Computed values

compound, system, method, remark, energy relative to the AbBcA BcAaB stacking [meV per unit cell], d_int (distance between the layers' facing atomic planes) [Å], interlayer shear mode of rigid layers [cm-1], interlayer breathing mode frequency in the rigid-layer approximation [cm-1]
a bilayer of α-In2Se3-type Al2Se3 (fourfold side up) on α-In2Se3-type Al2Se3 (fourfold side down) in AbBcA CaBbC stacking, "sites lettered from the bottom, anions in capitals", r²SCAN+rVV10, not checked against measurements, 6.06, 3.333, 12.7, 26.6